Calculated properties

r2SCAN predicts that a Zn atom (bonded to 4 O; to 5 O without the defect; 2.41 Å from the defect) at an O vacancy (charge +2; the missing O was bonded to 3 In and 2 Zn; nearest metals Zn at 2.2 Å, In at 2.4 Å, In at 2.4 Å, Zn at 2.4 Å and In at 2.6 Å) in amorphous indium zinc oxide with an atomic In:Zn ratio of 1:2 (remark: such values missed their lab check; a learned potential made the glass) has an electric quadrupole interaction constant C_Q(⁶⁷Zn) of 20.0 MHz and an EFG asymmetry parameter η of 0.69.
r2SCAN predicts that a Zn atom (with a share of the trapped electrons; neighbours O at 1.94, 2.03 and 2.13 Å; nearest metal Zn at 2.40 Å; 3.83 Å from the defect) at an O vacancy holding one H (charge -1; as H on metal; the missing O was bonded to 2 In and 2 Zn; nearest metals Zn at 1.8 Å, In at 2.0 Å, In at 2.3 Å, Zn at 2.4 Å and Zn at 3.3 Å) in amorphous In-Zn oxide (In:Zn = 1:3) (remark: such values missed their lab check; a learned potential made the glass; it may ionize in a larger cell; metals trap two of the electrons, and in HSE06 such forms are almost never as stable as charge +1) has an electric quadrupole interaction constant C_Q(⁶⁷Zn) of 16.2 MHz and an EFG asymmetry parameter η of 0.41.
LAK on r2SCAN geometries gives a Zn atom (bonded to 5 O; to 4 O without the defect; 3.95 Å from the defect) at an O vacancy holding two H (charge 0; as two H on metals; the missing O was bonded to 1 In, 2 Ga and 1 Zn; nearest metals Zn at 1.9 Å, Ga at 2.0 Å, In at 2.2 Å, Ga at 3.0 Å and Ga at 3.2 Å) in amorphous 1:2:1 indium-gallium-zinc oxide (remark: such values missed their lab check; a learned potential made the glass; includes a lasting rearrangement of the glass) an electric quadrupole interaction constant C_Q(⁶⁷Zn) of -20.1 MHz.
HSE06 on r2SCAN geometries gives a Zn atom (bonded to 5 O; to 4 O without the defect; 3.00 Å from the defect) at an O vacancy (charge 0; the missing O was bonded to 2 Ga and 1 Zn; nearest metals Ga at 1.3 Å, Ga at 1.3 Å, Zn at 3.0 Å, Zn at 3.0 Å and Zn at 3.5 Å) in amorphous 1:3:6 indium-gallium-zinc oxide (remark: such values missed their lab check; a learned potential made the glass; includes a lasting rearrangement of the glass) an electric quadrupole interaction constant C_Q(⁶⁷Zn) of 18.1 MHz.
r2SCAN with semicore states predicts that a Zn atom (bonded to 4 O at 1.93 to 2.13 Å) in amorphous indium zinc oxide with an atomic In:Zn ratio of 1:5 (sample 1, generated by quenching, no defect introduced) (remark: such values missed their lab check; a learned potential made the glass) has an electric quadrupole interaction constant C_Q(⁶⁷Zn) of -21.5 MHz.
LAK on r2SCAN geometries predicts that a Zn atom (bonded to 4 O; 3.28 Å from the defect) at interstitial H (charge -1; as H on metal; nearest metals In at 1.9 Å, In at 2.0 Å, Zn at 3.3 Å, Zn at 3.3 Å and Ga at 3.3 Å) in amorphous InGaZnO4 (remark: such values missed their lab check; a learned potential made the glass; usually not the lowest form at this charge; the sign means little, as η is near 1) has an electric quadrupole interaction constant C_Q(⁶⁷Zn) of -8.9 MHz.
HSE06 on r2SCAN geometries predicts that a Zn atom (neighbours O at 1.87, 1.97 and 2.03 Å; H at 1.63 Å; nearest metal Zn at 2.60 Å; 1.63 Å from the defect) at an O vacancy holding one H (charge -1; as H on metal; the missing O was bonded to 2 In and 2 Zn; nearest metals Zn at 2.0 Å, Zn at 2.1 Å, In at 2.1 Å, In at 2.3 Å and In at 3.7 Å) in amorphous 5:1:6 indium-gallium-zinc oxide (remark: such values missed their lab check; a learned potential made the glass; metals trap two of the electrons, and in HSE06 such forms are almost never as stable as charge +1; includes a lasting rearrangement of the glass) has an electric quadrupole interaction constant C_Q(⁶⁷Zn) of -20.4 MHz and an EFG asymmetry parameter η of 0.66.
r2SCAN predicts that a Zn atom (bonded to 4 O; 3.51 Å from the defect) at interstitial H (charge -1; as a hydroxyl; nearest metals Ga at 2.3 Å, Zn at 2.5 Å, Zn at 2.5 Å, Zn at 2.5 Å and Ga at 2.6 Å) in amorphous 4:2:3 indium-gallium-zinc oxide (remark: such values missed their lab check; a learned potential made the glass; it may ionize in a larger cell; metals trap two of the electrons, and in HSE06 such forms are almost never as stable as charge +1) has an electric quadrupole interaction constant C_Q(⁶⁷Zn) of -27.5 MHz and an EFG asymmetry parameter η of 0.77.
LAK on r2SCAN geometries predicts that a Zn atom (bonded to 4 O; 3.26 Å from the defect) at interstitial H (charge -1; as a hydroxyl; nearest metals Zn at 2.2 Å, Zn at 2.7 Å, In at 2.7 Å, Zn at 2.7 Å and Zn at 2.8 Å) in amorphous In-Ga-Zn oxide (In:Ga:Zn = 1:1:4) (remark: such values missed their lab check; a learned potential made the glass; it may ionize in a larger cell; metals trap two of the electrons, and in HSE06 such forms are almost never as stable as charge +1) has an electric quadrupole interaction constant C_Q(⁶⁷Zn) of -10.9 MHz.
HSE06 on r2SCAN geometries gives a Zn atom (bonded to 4 O at 1.90 to 2.12 Å) in amorphous 2:1:2 indium-gallium-zinc oxide (sample 2, generated by quenching, no defect introduced) (remark: such values missed their lab check; a learned potential made the glass) an electric quadrupole interaction constant C_Q(⁶⁷Zn) of -27.8 MHz.
r2SCAN predicts that a Zn atom (bonded to 5 O; to 4 O without the defect; 3.55 Å from the defect) at an O vacancy holding one H (charge -1; as H on metal; the missing O was bonded to 2 In and 2 Zn; nearest metals Zn at 1.5 Å, In at 2.1 Å, In at 2.2 Å, Zn at 2.4 Å and In at 3.4 Å) in amorphous In-Ga-Zn oxide (In:Ga:Zn = 2:1:1) (remark: such values missed their lab check; a learned potential made the glass; it may ionize in a larger cell; metals trap two of the electrons, and in HSE06 such forms are almost never as stable as charge +1) has an electric quadrupole interaction constant C_Q(⁶⁷Zn) of 15.3 MHz and an EFG asymmetry parameter η of 0.44.
HSE06 on r2SCAN geometries gives a Zn atom (with a share of the trapped electrons; neighbours O at 2.03, 2.03 and 2.07 Å; nearest metal In at 2.62 Å; 2.39 Å from the defect) at interstitial H (charge -1; as a hydroxyl; nearest metals Zn at 2.4 Å, In at 2.6 Å, Zn at 2.6 Å, In at 2.7 Å and Zn at 2.9 Å) in amorphous In-Ga-Zn oxide (In:Ga:Zn = 5:1:3) (remark: such values missed their lab check; a learned potential made the glass; it may ionize in a larger cell; metals trap two of the electrons, and in HSE06 such forms are almost never as stable as charge +1; includes a lasting rearrangement of the glass) an electric quadrupole interaction constant C_Q(⁶⁷Zn) of 23.1 MHz and an EFG asymmetry parameter η of 0.43.
r2SCAN with semicore states predicts that a Zn atom (bonded to 4 O at 1.90 to 2.07 Å) in amorphous gallium zinc oxide with an atomic Ga:Zn ratio of 1:1 (sample 1, generated by quenching, no defect introduced) (remark: such values missed their lab check; a learned potential made the glass) has an electric quadrupole interaction constant C_Q(⁶⁷Zn) of -25.5 MHz.
r2SCAN gives a Zn atom (bonded to 4 O at 1.81 to 2.16 Å) in amorphous gallium zinc oxide with an atomic Ga:Zn ratio of 2:1 (sample 2, generated by quenching, no defect introduced) (remark: such values missed their lab check; a learned potential made the glass) an electric quadrupole interaction constant C_Q(⁶⁷Zn) of -42.0 MHz and an EFG asymmetry parameter η of 0.27.
LAK on r2SCAN geometries predicts that a Zn atom (bonded to 4 O at 1.94 to 2.21 Å) in amorphous 2:1:3 indium-gallium-zinc oxide (sample 1, generated by quenching, no defect introduced) (remark: such values missed their lab check; a learned potential made the glass) has an electric quadrupole interaction constant C_Q(⁶⁷Zn) of 28.8 MHz.
r2SCAN with semicore states predicts that a Zn atom (bonded to 5 O at 2.02 to 2.10 Å) in amorphous indium zinc oxide with an atomic In:Zn ratio of 1:1 (sample 1, generated by quenching, no defect introduced) (remark: such values missed their lab check; a learned potential made the glass) has an electric quadrupole interaction constant C_Q(⁶⁷Zn) of 13.6 MHz.
LAK on r2SCAN geometries gives a Zn atom (bonded to 4 O; 3.83 Å from the defect) at an O vacancy holding one H (charge +1; as H on metal; the missing O was bonded to 4 Zn; nearest metals Zn at 1.8 Å, Zn at 2.0 Å, Zn at 2.5 Å, Zn at 3.0 Å and Ga at 3.0 Å) in amorphous Ga-Zn oxide (Ga:Zn = 1:2) (remark: such values missed their lab check; a learned potential made the glass) an electric quadrupole interaction constant C_Q(⁶⁷Zn) of -6.1 MHz.
HSE06 on r2SCAN geometries predicts that a Zn atom (bonded to 4 O at 1.91 to 2.26 Å) in amorphous 3:1:2 indium-gallium-zinc oxide (sample 3, generated by quenching, no defect introduced) (remark: such values missed their lab check; a learned potential made the glass) has an electric quadrupole interaction constant C_Q(⁶⁷Zn) of 38.0 MHz.